Computed values

hydrogenated silicon nitride glass (SiN:H, H atomic fraction 20%) represented by Si44N62H26, one NO molecule | r2SCAN+rVV10 (remark: not checked against measurements; the glass is a bond-switching model; the search can miss sites where the gas takes an electron or reacts; for the intact gas, which may also react with the glass; in some cells the gas is partly an ion, which semilocal DFT favours, or the gas reacts beyond the saddle, or some of the gas's spin passes to the glass, or a lower site may be missing) | barrier to diffusion (highest point of the easiest path through the glass, relative to the lowest site, median over 5 cells): 1.75 eV | barrier to diffusion with zero-point energy (highest point of the easiest path through the glass, relative to the lowest site, median over 5 cells): 1.77 eV
amorphous SiBCN (hydrogen content 8 at.%, cell composition Si28B24N54C8H10), one N2 molecule | r2SCAN+rVV10 (remark: not checked against measurements; the glass is a bond-switching model; for the intact gas, which may also react with the glass; in some cells counted from a lower form of the glass, or what the saddle joins is unconfirmed, or the top is approximate, as no saddle converged) | barrier to diffusion (highest point of the easiest path through the glass, relative to the lowest site, median over 5 cells): 1.66 eV | barrier to diffusion with zero-point energy (highest point of the easiest path through the glass, relative to the lowest site, median over 5 cells): 1.69 eV
amorphous Al2SiO5, one He atom, at one cell's bottleneck, in a ring of 3 Al, 2 Si and 5 O atoms, centred 1.78 Å from the nearest atom of the undisturbed glass, closest contact He to O 2.06 Å | PBE0-D3(BJ) on r2SCAN+rVV10 geometries (remark: not checked against measurements; a learned potential made the glass; counted from a lower form of the glass) | barrier to diffusion (highest point of the easiest path through the glass, relative to the lowest site): 0.98 eV
amorphous Ga2O3, one H2 molecule | r2SCAN+rVV10 (remark: not checked against measurements; a learned potential made the glass; for the intact gas, which may also react with the glass; in some cells a lower site may be missing) | barrier to diffusion (highest point of the easiest path through the glass, relative to the lowest site, median over 5 cells): 1.80 eV | barrier to diffusion with zero-point energy (highest point of the easiest path through the glass, relative to the lowest site, median over 5 cells): 1.87 eV
organosilicate glass (SiCOH) with two methyl groups to three Si (modelled as Si27C18O45H54), one NO molecule | rev-vdW-DF2 on r2SCAN+rVV10 geometries (remark: not checked against measurements; the glass is a bond-switching model; the search can miss sites where the gas takes an electron or reacts; in some cells one of the path's saddles is unconfirmed, so the barrier may be too low, or the top is approximate, as no saddle converged, or what the saddle joins is unconfirmed, or a structure isn't fully relaxed) | barrier to diffusion (highest point of the easiest path through the glass, relative to the lowest site, median over 5 cells): 0.43 eV
AlN glass, one Ne atom | PBE0-D3(BJ) on r2SCAN+rVV10 geometries (remark: not checked against measurements; a learned potential made the glass; in some cells counted from a lower form of the glass) | barrier to diffusion (highest point of the easiest path through the glass, relative to the lowest site, median over 5 cells): 2.78 eV
hydrogenated amorphous silicon carbonitride (SiCN:H) with 21% H (modelled as Si46N32C26H28), one Ne atom, at one cell's bottleneck, in a ring of 6 Si, 3 C and 3 N atoms, centred 0.69 Å from the nearest atom of the undisturbed glass, closest contact Ne to H 2.15 Å | r2SCAN on r2SCAN+rVV10 geometries (remark: not checked against measurements; the glass is a bond-switching model; bonds of the glass change; counted from a lower form of the glass) | barrier to diffusion (highest point of the easiest path through the glass, relative to the lowest site): 1.85 eV
bond-switching model of amorphous SiO2 at normal density, one triplet O2 molecule | r2SCAN+rVV10 (remark: this method missed its lab check on average over such films; the glass is a bond-switching model; the search can miss sites where the gas takes an electron or reacts; in some cells a structure isn't fully relaxed) | barrier to diffusion (highest point of the easiest path through the glass, relative to the lowest site, median over 5 cells): 0.72 eV | barrier to diffusion with zero-point energy (highest point of the easiest path through the glass, relative to the lowest site, median over 5 cells): 0.74 eV
organosilicate glass (SiCOH) with one methyl group to three Si (modelled as Si30C10O55H30), one N2 molecule, at one cell's bottleneck, centred 1.34 Å from the nearest atom of the undisturbed glass, closest contact N to H 2.47 Å | r2SCAN+rVV10 (remark: not checked against measurements; the glass is a bond-switching model; a structure isn't fully relaxed) | barrier to diffusion (highest point of the easiest path through the glass, relative to the lowest site): 0.73 eV
carbon-bridged OSG (SiCOH) with bridging CH2:O = 1:3 (model Si32C16O48H32), one NO molecule, site: one cell's bottleneck, ring: 8 Si, 2 C, 6 O, center to nearest atom of undisturbed glass: 1.35 Å, shortest contact: O–H 2.33 Å | PBE0-D3(BJ) on r2SCAN+rVV10 geometries (remark: not checked against measurements; the glass is a bond-switching model; the search can miss sites where the gas takes an electron or reacts; a lower site may be missing) | barrier to diffusion (highest point of the easiest path through the glass, relative to the lowest site): 0.74 eV
BPSG (Si28B6P4O75 model, Si:B:P = 14:3:2), one NH3 molecule | PBE0-D3(BJ) on r2SCAN+rVV10 geometries (remark: not checked against measurements; the glass is a bond-switching model; in some cells a lower path may be missing, or a structure isn't fully relaxed, or the barrier is only a lower bound for its path) | barrier to diffusion (highest point of the easiest path through the glass, relative to the lowest site, median over 5 cells): 1.62 eV
amorphous Si4O5N2, one NO molecule | r2SCAN on r2SCAN+rVV10 geometries (remark: not checked against measurements; a learned potential made the glass; the search can miss sites where the gas takes an electron or reacts; in some cells a structure isn't fully relaxed) | barrier to diffusion (highest point of the easiest path through the glass, relative to the lowest site, median over 5 cells): 1.66 eV